Computed values

| crystal | theory | remark | result |
|---|---|---|---|
| reaction CH3CH2OH* + F* → CH3CH2O* + HF* on the Mo(110) surface | harmonic transition-state theory on rev-vdW-DF2 | this method missed its lab check on barriers; a lower minimum lies just before the saddle | lg(kf/s⁻¹) at 200 °C, site-normalised, unit coverages 9.3; lg(kf/s⁻¹) at 300 °C, site-normalised, unit coverages 10.0; lg(kf/s⁻¹) at 400 °C, site-normalised, unit coverages 10.5 |
| surface reaction Al(N(CH3)2)3Br(ads) → Al(N(CH3)2)2Br(ads) + N(CH3)2(ads) on aluminum-terminated Al3Ti(110) | harmonic transition-state theory on rev-vdW-DF2 | this method missed its lab check on barriers | lg(k_fwd/s⁻¹) at 200 °C 8.8; lg(k_fwd/s⁻¹) at 300 °C 9.6; lg(k_fwd/s⁻¹) at 400 °C 10.1; log10 of the reverse rate constant in s⁻¹ at 300 °C, per site at unit coverages 0.3 |